Calculated properties

GaN(10-10) whose top Ga and N atoms carry one OH and one H respectively, after adsorbing 1.0 HF per nm², lateral cell area of 0.99 nm²
functional: r2SCAN+rVV10
remark: a rebuilt layer, which a real surface needn't reach; from a provisional projection
H-N ICOHP (avg.), added H attached to 1 N: -8.80 eV
mean H-N bond order (ICOBI) for added H bonded to 1 N: 0.89